Calculated properties

When cubic V(110) on top of cubic MgSc2S4(100), lattice match 2 is calculated with r2SCAN+rVV10 (remark: this method failed a lab check: work of separation), the work of separation W_sep is 2.22 J/m^2.

When Re(0001) on TaN-ended TaN(10−11) (tungsten carbide structure) is calculated with r2SCAN+rVV10, the work of separation W_sep is 4.15 J/m^2, the work of adhesion W_ad (at most 2γ_metal) is 4.15 J/m^2, the contact angle is 73.0 ° and the metal–substrate distance is 2.04 Å.

We ran r2SCAN+rVV10 on hexagonal Nb5N6(10-10) on top of cubic Nb3Pt(100) and found that its work of separation W_sep is 5.01 J/m^2, its minimum interfacial distance is 2.12 Å and its ΔΦ (Nb5N6 relative to Nb3Pt) is -0.253 eV.

When P42/mnm CoGa3(001) on R-3m Ti8C5(01-12) is calculated with r2SCAN+rVV10, the work of separation W_sep is 3.09 J/m^2, the minimum interfacial distance is 1.99 Å and the ΔΦ (CoGa3 relative to Ti8C5) is 0.455 eV.

We ran r2SCAN+rVV10 on cubic Ag(111) on top of tetragonal Sr4As2O(001) (remark: this method failed a lab check: work of separation) and found that its work of separation W_sep is 1.04 J/m^2.

We ran r2SCAN+rVV10 on cubic NaBr(100) on top of tetragonal Ca4Bi2O(001) and found that its work of separation W_sep is 0.304 J/m^2, its minimum interfacial distance is 3.09 Å and its dipole-induced potential shift at the interface is -0.705 eV.

We ran r2SCAN+rVV10 on NiAl(110)/C-ended ζ-Fe2N-type W2C(110) and found that its work of separation W_sep is 2.83 J/m^2, its work of adhesion W_ad (at most 2γ_metal) is 2.83 J/m^2, its contact angle is 65.3 ° and its metal–substrate distance is 1.63 Å.

We ran r2SCAN+rVV10 on cubic Ag(111) on top of orthorhombic Ba3GeO(010) (remark: this method failed a lab check: work of separation) and found that its work of separation W_sep is 0.883 J/m^2.

We ran r2SCAN+rVV10 on monoclinic LuNbO4(010) on top of hexagonal CdS(11-20) and found that its work of separation W_sep is 0.543 J/m^2, its minimum interfacial distance is 2.37 Å and its dipole-induced potential shift at the interface is 0.0528 eV.

When cubic PrMg2(111) on top of cubic Cu(111), lattice match 4 is calculated with r2SCAN+rVV10, the work of separation W_sep is 2.54 J/m^2, the minimum interfacial distance is 2.52 Å and the ΔΦ (PrMg2 relative to Cu) is -1.62 eV.

We ran r2SCAN+rVV10 on monoclinic Ta2Te3(20-1) on top of cubic Cu(100), lattice match 3 and found that its work of separation W_sep is 1.14 J/m^2, its minimum interfacial distance is 2.56 Å and its ΔΦ (Ta2Te3 relative to Cu) is 0.0831 eV.

We ran r2SCAN+rVV10 on Pm-3n Nb3Au(100) on P21/c Bi2O3(010) (remark: this method failed a lab check: work of separation) and found that its work of separation W_sep is 1.98 J/m^2.